Ge2NCl, atomically thin sheet
functional: HSE06@PBE
ionization potential: 4.99 eV

WCS (space group C2/m, #12), P = 2.5 GPa
functional: rev-vdW-DF2
density of states within about 0.2 eV of the Fermi level: 0.396 states/eV per atom

Cd3PbSe4 (space group Amm2, #38), lattice parameters set to Cd3PbS4 values
functional: DFT-PBEsol
remark: doubtful: a control may not isolate what it is meant to, or may not be quite as described
mean distance to the nearest neighbour: 2.615 Å
mean distance from the Se site to its 4 nearest neighbours: 2.662 Å

ScMn4Al8 (space group I4/mmm, #139)
functional: DFT-PBEsol
energy of formation: -0.35 eV per atom

Zr3TiO6Se2 (space group Pm, #6), P = 12 GPa
functional: GW (G0W0 from PBE)
computed smallest direct gap: 2.594 eV

β-trigermanium tetranitride, +3% (0001) biaxial strain, out-of-plane dimension fixed
functional: PW91
remark: doubtful
hole mass (harmonic mean over directions): 3.219 m_e

Zr2Nb2MoC5 (space group R-3m), +3% biaxial strain in the (11-20) plane
functional: DFT-PBE
density of states within about 0.2 eV of the Fermi level: 0.370 states/eV per atom
energy relative to the unstrained cell: 34.47 meV/atom
mean in-plane stress, positive in tension: 15.14 GPa

PbBi6Se10 (space group R-3m, #166)
functional: PET-OMat-S+D3(BJ) (machine-learned potential)
remark: without LO-TO splitting
top optical phonon: 179 cm⁻¹

SnZr2CGe2 (space group P3m1, #156)
functional: DFT (LDA)
remark: without LO-TO splitting
top optical phonon: 611 cm⁻¹

ordered InSe0.75S0.25, atomically thin sheet
functional: DFT-PBE
remark: doubtful
electron affinity: 4.61 eV

Au3Cu3Sn2 (space group R-3m, #166)
functional: MACE-MPA-0 (machine-learned potential)
elastic constant C11: 130.4 GPa
elastic constant C12: 95.72 GPa
elastic constant C13: 79.60 GPa
elastic constant C33: 73.40 GPa
elastic constant C44: 2.47 GPa

WHfS2Te2 (space group P-6m2, #187), -3% biaxial strain parallel to (0001)
functional: DFT-r2SCAN
density of states within about 0.2 eV of the Fermi level: 0.359 states/eV per atom